Computed values

Compound & Symmetry & Case & Method & Theoretical band gap [eV] \\
\hline
GaAlNAs & P3m1 & (11-20) surface, 7.0 Å film & r²SCAN & 1.32 \\